Computed values

crystal, symmetry, system, method, result
Fe2Pt3Ni3, Pmm2, +1.6% biaxial strain in the (001) plane, PBEsol, distance from Pt to its farthest first-shell neighbor 2.731 Å; out-of-plane strain ε⊥ for the (001) orientation -1.319 %
orthorhombic PtHfSi, Pnma, -, PBEsol, distance from Pt to its farthest first-shell neighbor 3.076 Å